DFT results

With DFT-r2SCAN, we obtain for Ag3CuIn8 (space group C222) (-4.5% biaxial strain parallel to (001)) (remark: doubtful) a density of states within about 0.4 eV of the Fermi energy of 0.323 states/eV per atom and a strain energy per atom of 46.42 meV atom⁻¹.
Calculations on K2ClBr (space group R-3m) with DFT-PBEsol yield a volume per atom of 32.8 Å^3/atom.
With DFT-PBE, we obtain for AuZn (space group P63/mmc) a density of states within about 0.2 eV of the Fermi energy of 0.260 states/eV per atom and a mean Fermi speed of 10.53 10⁵ m/s.
Calculations on SrCd2As2 (space group P-3m1) (uniaxial [1-100] strain of +3%) with PET-MAD-S 1.6 (machine-learned potential) yield a strain energy per atom of 5.666 meV atom⁻¹ and a uniaxial stress (+ tensile, − compressive) of 2.334 GPa.
Calculations on a 2D sheet of AsVSe4 with DFT (LDA) (remark: doubtful) yield a density of states within about 0.2 eV of the Fermi energy of 0.364 states/eV per atom.
Calculations on LaAgGe2O6 (space group P4/mmm) (at 8 GPa) with DFT-PBE yield a unit cell dimension a of 3.756 Å, a lattice constant c of 7.710 Å, a mass per unit volume of 7.452 g/cc, a mean NN distance of 2.033 Å and an average distance from the Ge site to its 6 nearest neighbors of 1.905 Å.
Calculations on Sn2SSe (space group R-3m) (-1.5% biaxial strain parallel to (11-20)) with PET-OMat-S (machine-learned potential) yield a lowest q = 0 optical phonon frequency ν_opt (minus sign if imaginary) of -45.33 cm-1.
Calculations on Sn2Ge3C3 (space group Pm) with DFT (LDA) (remark: doubtful: it relaxed to a cell whose proportions differ from the given one's by over 8%) yield a theoretical bandgap of 0.00 eV.